Simulation summary

Task: estimate the PBE0 result for TiSe$_2$O$_6$ [P2$_1$/c] ((001) biaxial strain, ε = -0.8%).
Answer: calculated band gap 4.67 eV

Q: What does SCAN give for LiLaSnP$_2$ [Pmmm]?
A: The calculated band gap is 0.00 eV.

Task: estimate the DFT-HSE06 result for Ga$_2$InB$_3$N$_6$ [R3] (under 3 GPa).
Answer: calculated band gap 2.92 eV

Q: What does DFT (LDA) give for a sheet of In5GaSe6?
A: The calculated band gap is 1.67 eV.

Q: What does DFT-PBE give for NaGaSi$_2$O$_6$ [C2/c] (+2.25% uniaxial deformation along [010])?
A: The calculated band gap is 4.06 eV.

Task: estimate the DFT-PBE result for W$_6$Mo [R$\bar{3}$] ((0001) plane strained biaxially by +4.5%, remaining dimensions unchanged).
Answer: calculated band gap 0.00 eV

Q: What does PBE0 give for alpha-magnesium dihydride (under 4 GPa)?
A: The calculated band gap is 5.67 eV.

Q: What does DFT-PBEsol give for FeCoB [Cm]?
A: The calculated band gap is 0.00 eV.

Task: estimate the DFT (LDA) result for CrSb$_2$ (chromium diantimonide) [Fdd2] ((010) biaxial strain, ε = +3%).
Answer: calculated band gap 0.00 eV
In experiments on unstrained CrSb2 (marcasite/loellingite type, Pnnm), the band gap is 0.14 eV (200 to 260 K, thermal gap, from slope Eg/2kT, resistivity vs temperature).

Task: estimate the DFT-HSE06 result for CdZnSnO4 [Pmc21].
Answer: calculated band gap 1.99 eV

Task: estimate the DFT-PBEsol result for ordered CuS$_{0.5}$Se$_{0.5}$ [P3m1] (under 15 GPa).
Answer: calculated band gap 0.00 eV

Task: estimate the DFT-HSE06 result for Sn$_2$SbI [P$\bar{6}$m2].
Answer: calculated band gap 0.00 eV

Task: estimate the HSE06@PBE result for α-quartz germanium(IV) oxide.
Answer: calculated band gap 5.29 eV
When it is measured, the band gap is 6.6 eV (hexagonal, quartz type).

Q: What does PBE0 give for ScIn2GaO6 [R3]?
A: The calculated band gap is 4.51 eV.

Task: estimate the DFT-r2SCAN result for CdZn$_2$Te$_3$ [P3m1] (under 2 GPa).
Answer: calculated band gap 1.37 eV

Task: estimate the PBE0 result for ordered In$_{0.75}$Ga$_{0.25}$Te [P3m1].
Answer: calculated band gap 1.38 eV

Q: What does PW91 give for ScAl2N3 [P3m1]?
A: The calculated band gap is 2.97 eV.

Task: estimate the WC result for Li$_2$HfCoP$_2$ [P$\bar{4}$m2].
Answer: calculated band gap 0.00 eV

Q: What does HSE06@PBE give for BiSeCl [Pnma] (+2.25% shear strain between [010] and [001])?
A: The calculated band gap is 2.31 eV.

Task: estimate the TPSS result for cubic δ-bismuth sesquioxide.
Answer: calculated band gap 0.00 eV
When Bi2O3 (α, monoclinic, P21/c) is measured, the band gap is 2.8 eV.

Q: What does DFT (LDA) give for Cs$_3$BrI$_2$ [P4/mmm] ((001) biaxial strain, ε = +0.5%)?
A: The calculated band gap is 3.59 eV.

Task: estimate the r2SCAN+rVV10 result for ScTaO$_4$ (scandium orthotantalate) [P2$_1$/c] (fixed YTaO$_4$ cell).
Answer: calculated band gap 3.86 eV

Task: estimate the GW (G₀W₀@PBE) result for cubic lead(II) titanate [Pm$\bar{3}$m].
Answer: calculated band gap 3.04 eV

Q: What does DFT-HSE06 give for a two-dimensional (2D) nanosheet of WS$_2$ (tungsten(IV) sulfide) (in-plane strain: -0.5%, biaxial)?
A: The calculated band gap is 2.50 eV.